LAK + Boltzmann transport with a constant relaxation time run on tetragonal MgBaGe in #129, r2SCAN structure (remark: the same calculation in r2SCAN missed its lab check on Hall coefficients for a constant mean free path; its Fermi surface is small, so slight doping could change this greatly; the mean Hall coefficient's sign depends on the scattering that is assumed; so anisotropic that a polycrystal's value can lie far from the mean) finished: ordinary RH at 295 K (H ∥ a, low-field limit, negative if electron-like) = -21.9 ×10⁻¹⁰ m³/C, ordinary weak-field Hall coefficient at 295 K with the field along the c axis (negative for electron-like carriers) = -36.5 ×10⁻¹⁰ m³/C, direction-averaged ordinary low-field Hall coefficient RH at 295 K (negative for electrons) = -26.8 ×10⁻¹⁰ m³/C
r2SCAN + SOC + Boltzmann transport with a constant relaxation time run on B2 ruthenium aluminide in #221, r2SCAN structure (remark: the same calculation in r2SCAN missed its lab check on Hall coefficients for a constant mean free path) finished: ordinary low-field Hall coefficient RH at 295 K (negative for electrons) = 1.26 ×10⁻¹⁰ m³/C
LAK + Boltzmann transport with a constant mean free path run on orthorhombic Cd3Y in #63, r2SCAN structure, axes c < a < b (remark: the same calculation in r2SCAN missed its lab check; the mean Hall coefficient's sign depends on the scattering that is assumed) finished: ordinary RH at 295 K (H ∥ a, low-field limit, negative if electron-like) = -0.812 ×10⁻¹⁰ m³/C, ordinary RH (B ∥ b, B → 0, 295 K) = -0.162 ×10⁻¹⁰ m³/C, ordinary weak-field Hall coefficient at 295 K with the field along the c axis (negative for electron-like carriers) = 4.31 ×10⁻¹⁰ m³/C, direction-averaged ordinary low-field Hall coefficient RH at 295 K (negative for electrons) = 1.11 ×10⁻¹⁰ m³/C
LAK + Boltzmann transport with a constant mean free path run on orthorhombic CuZr2Ge4 in #63, r2SCAN structure, axes c < a < b (remark: the same calculation in r2SCAN missed its lab check; so anisotropic that a polycrystal's value can lie far from the mean) finished: ordinary RH at 295 K (H ∥ a, low-field limit, negative if electron-like) = 11.6 ×10⁻¹⁰ m³/C, ordinary RH (B ∥ b, B → 0, 295 K) = 2.50 ×10⁻¹⁰ m³/C, ordinary weak-field Hall coefficient at 295 K with the field along the c axis (negative for electron-like carriers) = 12.6 ×10⁻¹⁰ m³/C, direction-averaged ordinary low-field Hall coefficient RH at 295 K (negative for electrons) = 8.90 ×10⁻¹⁰ m³/C